DFT results

crystal	symmetry	system	theory	remark	eQV_zz/h for ³⁵Cl [MHz]	spin density integrated over the atom's Voronoi cell [electrons]
monoclinic ZrO2	P21/c	Cl_O–Al_Zr complex, charge +1, spin 1/2, on the O site with 3 Zr at a mean 2.09 Å, about C1 symmetry, nucleus: Cl with 1 Al at 2.31 Å, 2 Zr at 2.52 to 2.55 Å and 1 O at 2.63 Å, part of the defect, 2.63 Å from the atom with the most spin	PBEsol on HSE06 geometries	this charge is never the stable one	18.7	0.068
β-Ga2O3	C2/m	Li_Ga–Cl_O complex, charge +1, spin 1, on the Ga site with 4 O at a mean 1.84 Å and the O site with 3 Ga at a mean 1.91 Å, about Cs symmetry, nucleus: Cl with 1 Li at 2.24 Å and 2 Ga at 2.35 Å, part of the defect, 3.01 Å from the atom with the most spin	PBEsol on HSE06 geometries	-	15.9	0.033